DFT results

Q: What does DFT (PBE) give for orthorhombic CdP₂?
A: The hole mass (harmonic mean over directions) is 0.549 m_e.

Task: estimate the DFT (PBE) result for LaBiSc2O6 [P3m1] (at 2.5 GPa).
Answer: hole mass (harmonic mean over directions) 1.669 m_e

Q: What does mBJ give for Sn₃GeSi₂N₈ [Imm2, orthorhombic]?
A: The hole mass (harmonic mean over directions) is 0.944 m_e.

Q: What does PW91 give for Na2Mg2CS [P4mm] (-0.75% biaxial strain in the (001) plane) (remark: doubtful)?
A: The hole mass (harmonic mean over directions) is 1.059 m_e.

Q: What does r2SCAN meta-GGA give for Tl₂SrPbI₆ [C2/m, monoclinic] (-4.5% biaxial strain in the (001) plane)?
A: The hole mass (harmonic mean over directions) is 0.590 m_e, the energy relative to the unstrained cell is 17.89 meV/atom and the mean in-plane stress, positive in tension is -1.573 GPa.

Task: estimate the DFT (PBE) result for ScAlN₂ [R3̄m, rhombohedral] (+1.2% biaxial strain in the (10-10) plane).
Answer: hole mass (harmonic mean over directions) 0.452 m_e, energy relative to the unstrained cell 4.232 meV/atom and mean in-plane stress, positive in tension 5.538 GPa

Q: What does mBJ give for CaSrHf₂O₆ [P4/mmm, tetragonal] (remark: doubtful)?
A: The hole mass (harmonic mean over directions) is 1.570 m_e.

Task: estimate the r2SCAN+rVV10 result for WMoS3Se [Cm] (+3% biaxial strain in the (100) plane, other dimensions held).
Answer: hole mass (harmonic mean over directions) 0.628 m_e

Task: estimate the GFN1-xTB (tight binding) result for W₂SSe₃ [C2/m, monoclinic] (+3% shear strain between [010] and [100]).
Answer: hole mass (harmonic mean over directions) 0.763 m_e, energy relative to the unstrained cell 0.887 meV/atom and shear stress 0.502 GPa

Q: What does PW91 give for fluorite TiO2 [Fm-3m]?
A: The hole mass (harmonic mean over directions) is 0.577 m_e.
When TiO2 (anatase, I41/amd) is measured, the hole mass is 0.8 m_e.

Q: What does RPBE give for natrite (Na₂CO₃) (remark: doubtful)?
A: The hole mass (harmonic mean over directions) is 3.284 m_e.

Task: estimate the PBE+D3(BJ) result for SnSiO₄ [I4₁md, tetragonal].
Answer: hole mass (harmonic mean over directions) 1.446 m_e

Q: What does DFT (PBEsol) give for InGaAl₂P₄ [P3m1, trigonal]?
A: The hole mass (harmonic mean over directions) is 0.334 m_e.

Q: What does RPBE give for HfZr2O6 [P-3m1]?
A: The hole mass (harmonic mean over directions) is 0.725 m_e.

Task: estimate the DFT-LDA result for La2YAlO6 [C2/m] (on the lattice of La2ScAlO6).
Answer: hole mass (harmonic mean over directions) 1.309 m_e

Q: What does r2SCAN+D3(BJ)-ATM give for TiSiC2 [R3m] (+0.8% uniaxial strain along [0001])?
A: The hole mass (harmonic mean over directions) is 1.376 m_e, the energy relative to the unstrained cell is 0.806 meV/atom and the uniaxial stress, positive in tension is 2.783 GPa.

Task: estimate the rev-vdW-DF2 result for h-BN (remark: doubtful).
Answer: hole mass (harmonic mean over directions) 0.957 m_e

Task: estimate the DFT (PBEsol) result for LiPOS [P3m1, trigonal] (remark: doubtful).
Answer: hole mass (harmonic mean over directions) 0.716 m_e

Q: What does DFT (PBEsol) give for Cu4AlGa3O8 [P-3m1] (remark: doubtful)?
A: The hole mass (harmonic mean over directions) is 1.750 m_e.

Task: estimate the r2SCAN+D3(BJ) result for InGa₃S₄ [P3m1, trigonal] (on the lattice of InGa3Se4).
Answer: hole mass (harmonic mean over directions) 0.719 m_e

Q: What does DFT (PBEsol) give for GeSc₄Te₇ [P3̄m1, trigonal]?
A: The hole mass (harmonic mean over directions) is 0.340 m_e.

Task: estimate the PBE+D3(BJ) result for Ga₃Se₂S [Cm, monoclinic].
Answer: hole mass (harmonic mean over directions) 0.275 m_e

Q: What does DFT (PBE) give for Na₂GeO₃ [Cmc2₁, orthorhombic]?
A: The hole mass (harmonic mean over directions) is 3.420 m_e.

Task: estimate the DFT (PBEsol) result for GeSi₂O₆ [C2, monoclinic] (+1.2% uniaxial strain along [001]) (remark: doubtful).
Answer: hole mass (harmonic mean over directions) 3.627 m_e